Computed values

Within time-dependent r2SCAN, Sr2MnS3 (Pnma) is found to have a TDDFT principal electron energy-loss peak position of 16.7 eV.

Within time-dependent r2SCAN, Al2 Fe1 Mn1 (P4/mmm) is found to have a TDDFT principal electron energy-loss peak position of 18.2 eV.